r2SCAN+rVV10 gives Mn2GeTe4 (Pnma) a largest atom-resolved magnetic moment of 4.37 μ_B, a Js of 0.00 T, a magnitude of the spin polarisation of the Fermi-level density of states of 30 % and a lowest energy among non-FM spin configurations, referenced to FM of -61 meV per magnetic atom.